DFT results

Task: estimate the LAK on r2SCAN geometries result for an O atom (neighbours Ga at 1.88 Å (which has 4 O), In at 2.12 Å (5 O), In at 2.20 Å (6 O); 3.09 Å from the defect) at an O vacancy holding one H (charge -1; as H on metal; the missing O was bonded to 1 In and 2 Ga; nearest metals Ga at 1.6 Å, In at 2.3 Å, Ga at 2.6 Å, Zn at 3.5 Å and Ga at 3.5 Å) in a-InGaZnO$_{4}$ (low density, 5.53 g/cc) (remark: such values missed their lab check; a learned potential made the glass; metals trap two of the electrons, and in HSE06 such forms are almost never as stable as charge +1; includes a lasting rearrangement of the glass).
Answer: ¹⁷O NMR quadrupolar coupling parameter C_Q 4.49 MHz and η$_{Q}$ 0.89

Q: What does HSE06 on r2SCAN geometries give for an O atom (bonded to 2 In and 2 Zn; 3.54 Å from the defect) at an O vacancy holding one H (charge +1; as H on metal; the missing O was bonded to 3 In; nearest metals In at 2.0 Å, In at 2.3 Å, In at 2.5 Å, Zn at 3.6 Å and In at 3.7 Å) in amorphous In-Ga-Zn oxide (In:Ga:Zn = 3:1:2) (remark: such values missed their lab check; a learned potential made the glass)?
A: The ¹⁷O NMR quadrupolar coupling parameter C_Q is 3.71 MHz.

Task: estimate the r2SCAN with semicore states result for an O atom (bonded to 1 In and 2 Ga at 1.84 to 2.15 Å) in amorphous mixed oxide of indium, gallium and zinc in the atomic proportions 2:2:1 (quenched sample no. 1, free of defects) (remark: such values missed their lab check; a learned potential made the glass).
Answer: ¹⁷O NMR quadrupolar coupling parameter C_Q 6.53 MHz

Q: What does HSE06 on r2SCAN geometries give for an O atom (bonded to 3 In and 1 Zn at 2.04 to 2.16 Å) in amorphous mixed oxide of indium, gallium and zinc in the atomic proportions 2:1:1 (quenched sample no. 2, free of defects) (remark: such values missed their lab check; a learned potential made the glass)?
A: The ¹⁷O NMR quadrupolar coupling parameter C_Q is -3.56 MHz.

Task: estimate the DFT (r2SCAN) result for an O atom (bonded to 2 Ga and 1 Zn at 1.83 to 2.11 Å) in amorphous mixed oxide of indium, gallium and zinc in the atomic proportions 1:1:2 (quenched sample no. 6, free of defects) (remark: such values missed their lab check; a learned potential made the glass).
Answer: ¹⁷O NMR quadrupolar coupling parameter C_Q -4.07 MHz and η$_{Q}$ 0.81

Task: estimate the HSE06 on r2SCAN geometries result for an O atom (bonded to 2 In and 2 Zn; 3.00 Å from the defect) at interstitial H (charge -1; as H on metal; nearest metals Zn at 1.7 Å, In at 1.9 Å, Zn at 2.5 Å, Zn at 3.2 Å and In at 3.3 Å) in amorphous indium-zinc oxide (1:1 In:Zn) (remark: such values missed their lab check; a learned potential made the glass; usually not the lowest form at this charge).
Answer: ¹⁷O NMR quadrupolar coupling parameter C_Q 2.91 MHz

Q: What does DFT (r2SCAN) give for an O atom (bonded to 1 In and 2 Ga; 3.79 Å from the defect) at an O vacancy holding one H (charge -1; as H on metal; the missing O was bonded to 3 Ga; nearest metals Ga at 1.6 Å, Ga at 1.8 Å, Ga at 2.1 Å, Ga at 3.4 Å and Ga at 3.6 Å) in amorphous mixed oxide of indium, gallium and zinc in the atomic proportions 1:3:2 (remark: such values missed their lab check; a learned potential made the glass; metals trap two of the electrons, and in HSE06 such forms are almost never as stable as charge +1)?
A: The ¹⁷O NMR quadrupolar coupling parameter C_Q is -3.50 MHz and the η$_{Q}$ is 0.87.

Q: What does DFT (r2SCAN) give for an O atom (bonded to 2 In and 1 Ga; 2.83 Å from the defect) at an O vacancy holding one H (charge -1; as H on metal; the missing O was bonded to 3 In; nearest metals In at 1.7 Å, In at 1.9 Å, In at 2.4 Å, Ga at 3.4 Å and In at 3.4 Å) in amorphous indium-gallium oxide (1:1 In:Ga) (remark: such values missed their lab check; a learned potential made the glass; metals trap two of the electrons, and in HSE06 such forms are almost never as stable as charge +1)?
A: The ¹⁷O NMR quadrupolar coupling parameter C_Q is 4.73 MHz and the η$_{Q}$ is 0.62.

Task: estimate the r2SCAN with semicore states result for an O atom (bonded to 4 In at 2.09 to 2.46 Å) in amorphous indium-gallium oxide (3:1 In:Ga) (quenched sample no. 2, free of defects) (remark: such values missed their lab check; a learned potential made the glass).
Answer: ¹⁷O NMR quadrupolar coupling parameter C_Q 1.34 MHz

Task: estimate the DFT (r2SCAN) result for an O atom (bonded to 3 Ga; to 2 Ga and 1 Zn without the defect; 3.40 Å from the defect) at an O vacancy holding one H (charge -1; as H on metal; the missing O was bonded to 2 Ga and 1 Zn; nearest metals Ga at 1.3 Å, Ga at 2.0 Å, Zn at 2.1 Å, Ga at 3.1 Å and Ga at 3.3 Å) in amorphous gallium-zinc oxide (2:1 Ga:Zn) (remark: such values missed their lab check; a learned potential made the glass; metals trap two of the electrons, and in HSE06 such forms are almost never as stable as charge +1; the sign means little, as η is near 1).
Answer: ¹⁷O NMR quadrupolar coupling parameter C_Q 4.18 MHz and η$_{Q}$ 0.94

Task: estimate the LAK on r2SCAN geometries result for an O atom (neighbours Ga at 1.84 Å (which has 4 O), In at 2.13 Å (6 O), In at 2.27 Å (6 O); 3.88 Å from the defect) at an O vacancy holding one H (charge +1; as H on metal; the missing O was bonded to 1 In, 1 Ga and 1 Zn; nearest metals Ga at 1.8 Å, Zn at 2.0 Å, In at 2.5 Å, Zn at 3.3 Å and In at 3.8 Å) in amorphous mixed oxide of indium, gallium and zinc in the atomic proportions 5:1:6 (remark: such values missed their lab check; a learned potential made the glass).
Answer: ¹⁷O NMR quadrupolar coupling parameter C_Q 4.22 MHz and η$_{Q}$ 0.55

Task: estimate the HSE06 on r2SCAN geometries result for an O atom (bonded to 5 In at 2.17 to 2.53 Å) in non-crystalline In$_{2}$O$_{3}$ (quenched sample no. 4, free of defects) (remark: such values missed their lab check; a learned potential made the glass).
Answer: ¹⁷O NMR quadrupolar coupling parameter C_Q 2.37 MHz

Task: estimate the LAK on r2SCAN geometries result for an O atom (neighbours Zn at 1.93 Å (which has 4 O), Zn at 1.94 Å (4 O), Zn at 1.97 Å (4 O), Zn at 1.97 Å (4 O); 2.82 Å from the defect) at an O vacancy (charge 0; the missing O was bonded to 1 In and 3 Zn; nearest metals Zn at 1.7 Å, In at 1.9 Å, Zn at 2.1 Å, Zn at 2.4 Å and Zn at 3.2 Å) in amorphous In-Zn oxide (In:Zn = 1:3) (remark: such values missed their lab check; a learned potential made the glass; it may ionize in a larger cell; the sign means little, as η is near 1).
Answer: ¹⁷O NMR quadrupolar coupling parameter C_Q -2.48 MHz and η$_{Q}$ 0.88